First-principles data

Calculations on a Zn atom (bonded to 4 O; 3.42 Å from the defect) at interstitial H (charge +1; as a hydroxyl; nearest metals In at 2.6 Å, In at 2.7 Å, Ga at 3.0 Å, Ga at 3.0 Å and Zn at 3.4 Å) in glassy InGaZnO$_{4}$ with DFT (r2SCAN) (remark: not checked against measurements; a learned potential made the glass; without the cell's charged background, about 0.2 eV higher per unit of positive charge; with the core hole its sign may differ) yield an initial-state Zn 1s binding-energy shift (relative to its element's mean in the defect-free film) of -0.05 eV and an initial-state Zn 1s binding-energy shift (relative to the same atom without the defect) of 0.05 eV.